{"compound": "TlNbSe2", "space_group": "P-6m2", "method": "r2SCAN", "magnetization M [μ_B/atom]": 0.00}
{"compound": "Co3BeAl2", "space_group": "P-3m1", "method": "r2SCAN", "magnetization M [μ_B/atom]": 0.00}